Computed values

DFT-r2SCAN predicts that a suspended 0.81 nm diameter [111]-oriented nanowire of iridium in Fm-3m, no. 225 (24 atoms per repeat) (remark: this method missed its lab check on elements' work functions; magnetic here, unlike the bulk, perhaps spuriously) has a work function of 4.94 eV.
r2SCAN+rVV10 predicts that a pseudomorphic Nb overlayer on bare WC(0001)-W (3 monolayers) has a work function of 4.79 eV, a shortest distance from the first layer to substrate W of 2.80 Å, a Bader charge per atom of the first layer of 0.20 e, a magnitude of the top layer's Hirshfeld spin moment per atom of 0.00 μB and a top layer's d-band centre relative to the Fermi level of 0.91 eV.